bare Rh(111), surface Rh atom (bonded to 9 Rh, and to Xe of the adsorbate; level with the adsorbate-free surface's top heavy atom) beside reacted XeF2 (split into Xe (on Rh) and 2 × F (on Rh)), coverage 1.01 per nm² by RPBE ΔSCF on r2SCAN+rVV10 geometries (remark: its lab check passed, but had no case like this; other products may be lower) → Rh 3d5/2 core-electron binding energy (CEBE) from E_F on a scale anchored to one measured line 306.76 eV, Rh 3d5/2 CLS relative to the substrate component -0.46 eV